Simulation summary

CsPd5SbS2 (P4/mmm); DFT-PBEsol; volume 19.4 Å³ per atom
ilmenite-type TiSnO3 (R-3); optB86b-vdW; volume 15.4 Å³ per atom